amorphous HfO2 with 6.7 F per nm², reaction Hf(NMe2)3* + F* + HNMe2(g) → Hf(NMe2)4* + HF(g) at a top Hf atom (originally bonded to 5 F and 1 O), 1.19 nm² cell
functional: RPBE//r2SCAN+rVV10
remark: not checked against measurements; a state may be metastable; one patch of a glass that a learned potential made; the surface is metastable, as it has a lower form
ligand uptake energy (negative = exothermic): 2.09 eV